With r2SCAN-D4//PBE0-D3(BJ), we obtain for the gas-phase reaction Zr(NEtMe)4 + NH3 → Zr(NH2)(NEtMe)3 + HNEtMe (remark: not checked against measurements; the barrier from the reactants' complex may be much higher) a one-step barrier height in enthalpy at 298 K with respect to the free reactants of 9.0 kJ/mol. With PW6B95-D3(BJ)//ωB97X-D3(BJ), we obtain for the gas-phase reaction CH3CH2SH + cyclo[OSiH2OSiH2] → CH3CH2SSiH2OSiH2OH (second reactant: a molecular model of a siloxane ring of two Si; surface modeled: silica) (remark: not checked against measurements) a Δ‡H at 298 K (singlet PES, referenced to separated reactants) of 75.8 kJ/mol. With r2SCAN-D4//ωB97X-D3(BJ), we obtain for the homogeneous gas reaction MoOF4 + N2H4 → Mo(NH2NH)(OH)F4 (addition route) (remark: not checked against measurements) a Δ‡H at 298 K (singlet PES, referenced to separated reactants) of 31.2 kJ/mol. Calculations on the gas-phase reaction Al(acac)I2 → Al(CH3)I2 + CH3C(O)CHCO (acac: acetylacetonate) with ωB97M(2)//PBE0-D3(BJ) (remark: the same calculation in ωB97M-V missed its lab check on main-group barriers; the saddle lies below the separated products; a bond opens before this saddle, over an unknown barrier) yield an activation enthalpy of an individual reaction step at 298 K of 284.7 kJ/mol. With ωB97M-V//PBE0-D3(BJ), we obtain for the gas-phase reaction Se(iPr)2 → SeH(iPr) + propene (remark: not checked against measurements) a single-step barrier height in enthalpy at 298 K of 255.3 kJ/mol, an activation Gibbs energy ΔG‡ at 298 K and 1 bar for a single step of 248 kJ/mol, an activation Gibbs energy ΔG‡ at 500 K and 1 bar for a single step of 244 kJ/mol and an activation Gibbs energy ΔG‡ at 700 K and 1 bar for a single step of 240 kJ/mol. Calculations on the gas-phase reaction BCl2(OEt) → BCl2(OH) + C2H4 with ωB97M-V//PBE0-D3(BJ) (remark: not checked against measurements) yield a single-step barrier height in enthalpy at 298 K of 249.6 kJ/mol, an activation Gibbs energy ΔG‡ at 298 K and 1 bar for a single step of 247 kJ/mol, an activation Gibbs energy ΔG‡ at 500 K and 1 bar for a single step of 246 kJ/mol and an activation Gibbs energy ΔG‡ at 700 K and 1 bar for a single step of 244 kJ/mol. Calculations on the gas-phase reaction SeHPh → Se + C6H6 with CCSD(T)//PBE0-D3(BJ) (remark: not checked against measurements; the products need a change of spin) yield a single-step barrier height in enthalpy at 298 K of 195.1 kJ/mol. With ωB97M(2)//PBE0-D3(BJ), we obtain for the gas-phase reaction SiI3OCH(CH2N(CH3)2)(CH3) → CH3N(CH3)CH2CHCH2 + SiI3OH (remark: the same calculation in ωB97M-V missed its lab check on main-group barriers) an activation enthalpy of an individual reaction step at 298 K of 220.3 kJ/mol. With r2SCAN-D4//ωB97X-D3(BJ), we obtain for the gas-phase reaction Hf(CH3O)(MeCp)2(CH3) + cyclo[CH2SiH2CH2SiH2] → Hf(CH2SiH2CH2SiH2CH3)(CH3O)(MeCp)2 (second reactant: a molecular model of a carbosilane ring of two Si; surface modeled: a low-k organosilicate) (remark: not checked against measurements; another of the model's groups binds in the highest saddle, which may lie too low) a Δ‡H at 298 K (singlet PES, referenced to separated reactants) of 172.9 kJ/mol. With ωB97M-V//PBE0-D3(BJ), we obtain for the gas-phase reaction MoCpEt(CO)3 + SiH4 → MoCpH(CO)3 + SiH3Et (remark: not checked against measurements; oxidative addition wasn't searched) a one-step barrier height in enthalpy at 298 K with respect to the free reactants of 279.1 kJ/mol, a Gibbs free energy of activation at 298 K and 1 bar (one step, relative to separated reactants) of 321 kJ/mol, a Gibbs free energy of activation at 500 K and 1 bar (one step, relative to separated reactants) of 351 kJ/mol and a Gibbs free energy of activation at 700 K and 1 bar (one step, relative to separated reactants) of 380 kJ/mol. Calculations on the gas-phase reaction Ir(MeCp)(chd) + NH3 → Ir(NH2)(chd) + MeCpH (chd: 1,3-cyclohexadiene) with PBE0-D3(BJ) (remark: not checked against measurements; the saddle lies below the separated products; the barrier from the reactants' complex may be much higher) yield a one-step barrier height in enthalpy at 298 K with respect to the free reactants of 149.6 kJ/mol and an Eyring activation entropy of one step at 298 K and 1 bar, with separated reactants as reference of -156 J/(mol K). Calculations on the gas-phase reaction Si(CH3)2(N(CH3)2)2 + Si(OH)(OSiH3)3 → Si(CH3)2(N(CH3)2)(OSi(OSiH3)3) + HN(CH3)2 (second reactant: a molecular model of a lone silanol; surface modeled: silica) with PBE0-D3(BJ)//ωB97X-D3(BJ) (remark: not checked against measurements; part of the path wasn't followed, so the barrier may be higher) yield a Δ‡H at 298 K (singlet PES, referenced to separated reactants) of 18.9 kJ/mol. With ωB97M(2)//PBE0-D3(BJ), we obtain for the gas-phase reaction SiH2Br2 → SiBr2 + H2 (remark: the same calculation in ωB97M-V missed its lab check) a single-step barrier height in enthalpy at 298 K of 299.9 kJ/mol. Calculations on the gas-phase reaction SnCl3(O2CH) → SnHCl3 + CO2 with ωB97M(2)//PBE0-D3(BJ) (remark: not checked against measurements) yield a single-step barrier height in enthalpy at 298 K of 179.2 kJ/mol. With r2SCAN-D4//ωB97X-D3(BJ), we obtain for Si(CH3)4 + Zn(C2H5)2 → Si(CH2CH3)(CH3)3 + Zn(C2H5)(CH3) (gas-phase ligand exchange) (remark: not checked against measurements) a Δ‡H at 298 K (singlet PES, referenced to separated reactants) of 194.6 kJ/mol. Calculations on the gas-phase silylation reaction HfCl4 + SiHCl3 → Hf(SiCl3)Cl3 + HCl with PBE0-D3(BJ)//ωB97X-D3(BJ) (remark: not checked against measurements; the saddle lies below the separated products) yield a Δ‡H at 298 K (singlet PES, referenced to separated reactants) of 177.9 kJ/mol.